3C-SiC (F-43m) with V on 3.12% of the Si sites (1.5×10²¹ cm⁻³), periodic array of neutral dopants, at the undoped r2SCAN lattice, site symmetry -42m, no spin-orbit coupling by LAK on r2SCAN geometries (remark: not checked against measurements; another form is close in energy, and other methods may prefer it) -> mean energy of the majority-spin V d level in the conduction band above the valence band edge 3.28 eV, onset of the majority-spin V d-derived states in the conduction band above the VBM 2.59 eV, top of the V d level in the majority-spin channel of the conduction band above the valence band maximum 4.39 eV, filling of the majority-spin vanadium d level in the conduction band 0.0 %, V character of the majority spin V d-derived conduction-band level 49 %